Simulation summary

crystal; system; theory; remark; IR intensity per cell from the dynamic dipole normal to the surface [km/mol]
fully OH-passivated Si(111) (one group on each first-layer atom); "band of the O-H stretch of weakly hydrogen-bonded OH bonded to Si (mixed with the O-H stretch of OH bonded to Si; one mode per cell) at the reacting site after the step O-H* + SiMe3(NMe2) → O-SiMe3* + HNMe2, slab model with a cell area of 1.2 nm²"; rev-vdW-DF2; "not checked against measurements; an idealized termination; the product may have lower forms"; 36
amorphous InGaZnO4 with 6.9 OH per nm²; band of the Al-O stretch of O bonded to Al and two Zn (one mode per cell) at the reacting site after the step O-AlCl2* + H2O → O-AlCl(OH)* + HCl (earlier: AlCl3 monomer binds at O-H and loses Cl as HCl), 1.2 nm² cell; r2SCAN+rVV10; "not checked against measurements; one small patch, and a learned potential made the glass; noisy force constants; the product may have lower forms"; 130
H/Ge(110) (H-capped everywhere but the reacting site); band of the S-H stretch of SH bonded to Ge (one mode per cell) at the reacting site after the step H2S(g) → SH* + H* (at two bonded surface atoms (bare Ge and bare Ge)), slab model with a cell area of 1.4 nm²; r2SCAN+rVV10; "not checked against measurements; the product may have lower forms"; 0.0
bare molybdenum (110) substrate; "band of the bend of CH bonded to two C and Ru (mixed with the C-C stretch of CH bonded to two C and Ru; the highest in wavenumber of 6 such; 2 modes per cell) at the reacting site after the step RuCp2 → Ru(C5H5)* + C5H5*, slab model with a cell area of 1.1 nm²"; r2SCAN+rVV10; "not checked against measurements; the product may have lower forms"; 0.0